DFT results

* Sc₃Ir₂In₃(101̄0) surface [#189], 19.2 Å film: PET-OMAD-S (machine-learned potential) surface energy σ 1.68 J m⁻²
* YFeIrSi₂(100) surface [#119], 4.0 Å film: HSE06 net spin moment 0.57 μ_B/atom
* Cd₂Hg₂SeTe₃ [#6]: LDA calculated gap between the highest occupied and lowest unoccupied levels 0.000 eV
* Sr8ZnBi5 [I-4], neutral Bi vacancy (site 1 of 2), 28-atom cell: r2SCAN density of states within about 0.4 eV of the Fermi energy 0.517 states/eV per atom
* In₃GaAs₃Sb [#1]: HISS calculated gap between the highest occupied and lowest unoccupied levels 0.124 eV
* Pd9In2Sb [P4/mmm], neutral In-on-Pd antisite (site 4 of 4), 24-atom cell: r2SCAN+D3(BJ) density of states within about 0.4 eV of the Fermi energy 0.305 states/eV per atom
* NbIr [#51]: TM (remark: doubtful: it includes the strain energy of another functional's geometry) enthalpy of formation -0.53 eV per atom
* HgZn₄Te₅(010) surface [#44], 10.9 Å film: PBEsol calculated minimum vertical band gap 1.143 eV
* TiSn₂PtS₈ [#10], Ptᵢ⁰ center, 24-atom cell: r2SCAN+D3(BJ)-ATM+SOC density of states within about 0.4 eV of the Fermi energy 0.077 states/eV per atom
* Sr₄Ga₃Ge [#25], Oᵢ⁰ center, 32-atom cell, from the pure elements: SevenNet-l3i5 (machine-learned potential) formation energy E_f -4.14 eV
* FePb2C6N6 [P-3], sheet, 1 layer: HSE06 ionization energy 5.49 eV
* AsP, sheet: HSE06 ionization energy 6.29 eV